r²SCAN on r²SCAN+rVV10 geometries gives a C atom (in C2H3O2; bonded to 2 O and C) of reacted acetic acid (split into C2H3O2 (on Hf) and H (on O)) on amorphous HfO2 surface with F at an areal density of 6.7 atoms/nm² (adsorbate coverage of 0.84 per nm²) (remark: one small patch, and a learned potential made the glass; the surface is metastable, as it has a lower form; other products may be lower) a Bader charge on C in the ground state of 1.63 e.
r²SCAN+rVV10 predicts that the reaction Si-O + HF → Si-F + H-O of one molecule with one Si-O bond in densified amorphous SiO2 (at one 1.65 Å bond picked for a low transition state, with the attacked Si bonded to 4 O, and the leaving O to 2 Si at an angle of 124° to the bond, in the product) (remark: the glass is a bond-switching model) has a distance between the attacked Si and the leaving O of 3.02 Å, a Si(attacked)–F(molecule) distance of 1.58 Å, a r(F_mol···H_transferred) of 2.45 Å and a leaving O–transferred H separation of 0.97 Å.
r2SCAN meta-GGA gives wurtzite Ga0.75Sc0.25N doped with O (6.25% of anion sites), charge-compensated by cation vacancies (2.08% of cation sites) (unstressed single-domain crystal, disorder represented by a single Ga35Sc12N45O3 quasirandom cell) (remark: the same calculation in r2SCAN+rVV10 missed its lab check) a d33 of 9.1 pm/V, a d31 of -3.8 pm/V, a d15 of -3.4 pm/V and an effective d33,f of a film clamped by its substrate, along c of 5.73 pm/V.
HSE06 on r²SCAN geometries gives an O atom (bonded to 3 In at 2.07 to 2.08 Å) in amorphous In-Ga-Zn oxide (In:Ga:Zn = 10:1:1) (defect-free, quenched sample 2) (remark: such values missed their lab check; a learned potential made the glass) a ¹⁷O quadrupolar coupling constant C_Q of 5.99 MHz.
r²SCAN-D4//ωB97X-D3(BJ) predicts that the gas-phase dissociation SbOF3 → SbF3 + O (remark: not checked against measurements) has a BDE(0 K) of 2.01 eV.
rev-vdW-DF2 predicts that SiH2N(CH3)2(a) → SiHN(CH3)2(a) + H(a) on the Si-terminated (111) face of CoSi2 (remark: this method missed its lab check) has an activation energy (Ea) relative to the adsorbed reactant state of 0.60 eV.
DD-PBE0 on r²SCAN+rVV10 geometries predicts that anatase-phase TiO2 in which hafnium replaces 1 of the titanium atoms in 8 formula units (biaxially strained (001) film, ε = 0%, space group P-42m) (remark: not checked against measurements) has a calculated band-gap energy of 3.58 eV.
r2SCAN meta-GGA predicts that an O atom (bonded to 2 Ga; 2.76 Å from the defect) at an O vacancy holding two H (charge 0; as two H on metals; the missing O was bonded to 4 Ga; nearest metals Ga at 1.8 Å, Ga at 2.1 Å, Ga at 2.2 Å, Ga at 2.3 Å and Ga at 3.2 Å) in glassy Ga2O3 (remark: such values missed their lab check; a learned potential made the glass) has a ¹⁷O quadrupolar coupling constant C_Q of -5.90 MHz and an EFG asymmetry parameter η of 0.55.
DD-PBE0 on HSE06 geometries gives chlorine on the oxygen site in baddeleyite (zirconia) (charge 0, spin 1/2, on the O site with 3 Zr at a mean 2.09 Å, about C1 symmetry, nucleus: Zr with 7 O at 2.06 to 2.30 Å, 5.58 Å from the atom with the most spin) (remark: not checked against measurements) an e²qQ/h (⁹¹Zr) of -25.7 MHz.
PBEsol ΔSCF on r²SCAN geometries predicts that a tin-vacancy complex in diamond (carbon) (charge -2, atom: Sn with 14 C at 2.08 to 2.70 Å, part of the defect) (remark: such values missed their lab check, which had only other elements) has a Sn 3d XPS chemical shift vs. Sn on the C site (q = 0) of -2.61 eV.
rev-vdW-DF2 predicts that CO adsorbed on Ru(0001) precovered with 1 ML H in fcc hollows (molecular adsorption, coverage 0.99 nm⁻²) has a shortest C_ads–Ru_surf bond distance of 1.86 Å.
harmonic transition-state theory on r²SCAN+rVV10//rev-vdW-DF2 gives the surface dissociation step AlHBr2* + * → AlBr2* + H* on Al/Sc-terminated Al3Sc(111) (remark: the same calculation in rev-vdW-DF2 missed its lab check on barriers) a base-10 logarithm of the forward reaction rate constant in s⁻¹ at 200 °C of 11.8, a base-10 logarithm of the forward reaction rate constant in s⁻¹ at 300 °C of 11.9, a base-10 logarithm of the forward reaction rate constant in s⁻¹ at 400 °C of 11.9, a log10(k_rev/s⁻¹) at 300 °C, per site at unit coverages of 9.0 and a log10 of the reaction probability per gas-surface collision at 300 °C of 0.0.
a collision-limit estimate on PBE0-D3(BJ) with Lindemann falloff predicts that the gas-phase reaction CH3CH2CH3 → CH3CHCH3 + H (remark: not checked against measurements) has a common logarithm of an upper bound to k in s⁻¹ at 300 °C, N2 bath gas at 100 Pa of -18.1.
HSE06 on r²SCAN geometries gives an O atom (bonded to 2 In and 1 Ga at 1.82 to 2.14 Å) in amorphous In-Ga oxide (In:Ga = 1:5) (defect-free, quenched sample 1) (remark: such values missed their lab check; a learned potential made the glass) a ¹⁷O quadrupolar coupling constant C_Q of 3.32 MHz.
HSE06 hybrid DFT gives Y,Sc-codoped t-HfO2 (P42/nmc) with 3.12% Y and 3.12% Sc on the cation sublattice and 1.56% of O sites vacant for charge compensation (zero external stress, random alloy modelled by one Hf30YScO63 SQS) (remark: not checked against measurements; the tetragonal cell is distorted, and is tetragonal only on average) a calculated band-gap energy (counting any defect levels) of 5.93 eV.
HSE06 hybrid DFT gives palladium on the germanium site in ordered Ge0.25Si0.75 (#115) (ordered phase of the alloy) (remark: a charge may not be stable; this method missed its lab check) a lowest stable charge state of -1 e.